DFT (PBE) run on ReGa2Ge (P42nm), no spin finished: enthalpy of formation = -0.1 eV per atom
DFT (r2SCAN) run on ZrFe4As2 (P42/mnm) finished: enthalpy of formation = -0.3 eV per atom
DFT-LDA run on LiTl2LuF6 (Fm-3m), compare: mixture finished: volume in the local-density approximation = 14.03 Å³/atom, LDA-calculated formation enthalpy ΔH_f at 0 K = -3.040 eV per atom
DFT (r2SCAN) run on KWSbO6 (C2) finished: volume = 14 Å³/atom
DFT (r2SCAN) run on CdSiAsP (I212121) finished: ρ = 4.54 g/cm³, E_hull (compound itself excluded from the hull) = 6 meV per atom, cohesive energy = 3.24 eV per atom
DFT (r2SCAN) run on Ca4MnO5 (R-3m) finished: volume = 13 Å³/atom
r²SCAN0 run on LiRaF3 (P4/nmm) finished: calculated min. direct gap = 9.94 eV, ρ = 6.58 g/cm³, E_hull (compound itself excluded from the hull) = 106 meV per atom
DFT (PBE) run on cubic antiperovskite Ni3CuN finished: volume = 10 Å³/atom